Calculated properties

Compound	Space group	Case	Functional	Remark	Result	expt.
SrInSi$_2$	P4/mmm	at 0.5 GPa	r2SCAN	doubtful	mean Fermi velocity 7.869 10⁵ m/s	-
Al$_4$PBi$_2$Sb	P3m1	-	SevenNet-0 (machine-learned potential)	-	elastic constant C44 16.34 GPa; Poisson's ratio (Hill average) 0.345; longitudinal speed of sound in a polycrystal 3.747 km/s; transverse speed of sound in a polycrystal 1.823 km/s; elastic Debye temperature 198.4 K	-
La$_2$Lu$_2$N$_3$F$_3$	Pm	-2% biaxial strain in the (001) plane	MACE-MPA-0 (machine-learned potential)	-	volume 15.8 Å³ per atom	-
Mg$_2$Hg$_3$Te$_5$	Imm2	+1.5% shear strain between [100] and [010]	PBEsol	-	electron effective mass 0.04 electron masses	-
RhIr$_5$Al$_6$	P4/mmm	-	LDA	doubtful	density of states within about 0.4 eV of the Fermi level 0.249 states/eV per atom	-
spinel Y2CdS4	Fd-3m	-	r2SCAN+D3(BJ)	-	mean electronic relative permittivity 5.519; long-wavelength refractive index (mean over directions) 2.349; birefringence (extraordinary less ordinary index) 0.000	-
BiPO4	Pbcn	on the lattice of BiVO4	r2SCAN	-	computed band gap 3.60 eV	unstrained BiPO4 (phase not stated): band gap = 3.85 eV
Zn$_4$Te$_2$SSe	Amm2	at 4 GPa	HSE06@PBE	-	computed band gap 1.90 eV	-
Sc$_5$N$_4$P	C2/m	-0.5% uniaxial strain along [010]	PBE	-	volume 13.0 Å³ per atom	-
InAuSb$_2$	P3m1	on the lattice of InGaSb2	RPBE+D3	-	density of states within about 0.2 eV of the Fermi level 0.814 states/eV per atom	-
PbZrBr6	-	sheet, +1.5% biaxial strain in its plane	LDA	-	electron affinity 4.38 eV	-
hafnium germanate	P$\bar{4}$m2	-	PBEsol	-	electron effective mass 0.24 electron masses	-
3R-WS2	R3m	-	HSE06@PBE	-	computed band gap 1.37 eV	optical gap = 2.07 eV (3R)
HfAu$_2$	I4/mmm	-	LDA	-	density of states within about 0.2 eV of the Fermi level 0.520 states/eV per atom; mean Fermi velocity 3.076 10⁵ m/s	-
InGaP$_2$	P3m1	-1.6% biaxial strain in the (0001) plane	HSE06@PBE	-	computed smallest direct gap 1.536 eV	unstrained Ga0.5In0.5P (alloy, F-43m): band gap = 1.9 eV (298 K, direct, random alloy (disordered Ga/In))
PbSiS2F2	Pmn21	-	LDA	doubtful: it includes the strain energy of another functional's geometry	formation energy -1.54 eV per atom	-